| Crystal | Symmetry | Case | Method | Remark | Result |
|---|---|---|---|---|---|
| Hf-Zr-Cu compound HfZr2Cu | P4/mmm | - | HSE06 | - | DOS near EF (about ±0.4 eV) 0.676 states/eV per atom |
| hafnium chromium silicide (HfCrSi) | Pnma | - | HISS | - | DOS near EF (about ±0.4 eV) 0.238 states/eV per atom |
| HfCoSi | Pnma | Al substituting for Co, 12.5% Al | PBEsol | - | DOS near EF (about ±0.4 eV) 0.636 states/eV per atom |
| Ti-Co-Al compound TiCoAl | P6_3/mmc | Zn_Al (site 1 of 2), 1 out of 12 | r2SCAN | doubtful: the average over energy may be far from the value at the Fermi level itself, and can even change the other way | DOS near EF (about ±0.4 eV) 0.369 states/eV per atom |
| lithium copper silver oxide (Li2CuAgO4) | Pmm2 | - | rSCAN | - | DOS near EF (about ±0.4 eV) 0.390 states/eV per atom |
| Pt-Ni-Zn compound Pt6NiZn2 | Fmmm | V_Pt (q = 0) (next to 1 Ni, 8 Pt and 3 Zn), supercell of 27 atoms | r²SCAN+SOC | - | DOS near EF (about ±0.4 eV) 0.830 states/eV per atom |
| L12 Co3V | - | Mn_V, 1 out of 8 | vdW-DF-C09 | - | DOS near EF (about ±0.4 eV) 1.219 states/eV per atom; spin polarization around the Fermi energy 13.64 %; net spin magnetisation per cell 0.863 Bohr magnetons; largest local magnetic moment (spin contribution) 2.431 Bohr magnetons |
| PtSSb | P2_13 | Te_S, 1 out of 8 | BEEF-vdW | - | DOS near EF (about ±0.4 eV) 0.424 states/eV per atom |
| Ir3Cu | C2/m | neutral C interstitial, 36-atom cell | r2SCAN | - | DOS near EF (about ±0.4 eV) 0.799 states/eV per atom |
| Pd3SSeTe4 | Cm | Bi_Te (site 1 of 4), 1 out of 12 | r2SCAN | - | DOS near EF (about ±0.4 eV) 0.435 states/eV per atom |
| niobium iron boride (NbFeB4) | P6/mmm | - | AM05 | - | DOS near EF (about ±0.4 eV) 0.375 states/eV per atom |
| uranium iron boride (UFe2B6) | Immm | Se_B (3-fold site), 1 out of 18 | LDA | - | DOS near EF (about ±0.4 eV) 0.851 states/eV per atom; spin polarization around the Fermi energy 8.71 %; net spin magnetisation per cell 1.966 Bohr magnetons; largest local magnetic moment (spin contribution) 0.746 Bohr magnetons |
| lanthanum silver silicide (La2AgSi3) | Fmmm | V_La (q = 0) (next to 2 Ag and 10 Si), supercell of 24 atoms | HSE06 | - | DOS near EF (about ±0.4 eV) 0.358 states/eV per atom |
| La-Y-Ni-Cu compound LaYNiCu | Amm2 | - | HSE06 | - | DOS near EF (about ±0.4 eV) 0.670 states/eV per atom |
| Sr-Ga compound Sr3Ga8 | P-1 | - | rev-vdW-DF2 | - | DOS near EF (about ±0.4 eV) 0.397 states/eV per atom |
| gadolinium palladium oxide (GdPd2O4) | I4_1/a | B_i (q = 0), supercell of 28 atoms | PBEsol | - | DOS near EF (about ±0.4 eV) 0.198 states/eV per atom; spin polarization around the Fermi energy 2.84 %; net spin magnetisation per cell 27.94 Bohr magnetons; largest local magnetic moment (spin contribution) 6.853 Bohr magnetons |
| Y-Ta-Pt compound Y2TaPt9 | P4/mmm | - | PBEsol | - | DOS near EF (about ±0.4 eV) 0.370 states/eV per atom |
| Ba-In compound Ba9In4 | P-1 | V_In (q = 0), supercell of 26 atoms | PBEsol | - | DOS near EF (about ±0.4 eV) 1.131 states/eV per atom |
| Ge5SiTaTi2 | C2 | - | r²SCAN+D3(BJ) | - | DOS near EF (about ±0.4 eV) 0.310 states/eV per atom; mixing enthalpy with respect to C222 Ti2TaGe6 and C222 Ti2TaSi6 8.573 meV per atom |
| Sr-Au-Ag compound SrAuAg | Pnma | - | AM05 | - | DOS near EF (about ±0.4 eV) 0.347 states/eV per atom |
| L12 Co3Ti | Pm-3m | - | PBEsol | - | DOS near EF (about ±0.4 eV) 1.163 states/eV per atom; spin polarization around the Fermi energy -55.44 %; largest local magnetic moment (spin contribution) 1.081 Bohr magnetons |
| Al2CN2Ti5 | R-3m | V_Ti (q = 0) (next to 3 C), supercell of 40 atoms | HSE06 | - | DOS near EF (about ±0.4 eV) 0.440 states/eV per atom |
| tin silicide (SnSi7) | P2_1/m | Ga_Sn, 1 out of 8 | rev-vdW-DF2 | - | DOS near EF (about ±0.4 eV) 0.113 states/eV per atom |
| nickel vanadium selenide (NiV2Se6) | C2/m | S_Se (site 2 of 3), 1 out of 18 | HSE06+D3(BJ) | - | DOS near EF (about ±0.4 eV) 0.173 states/eV per atom |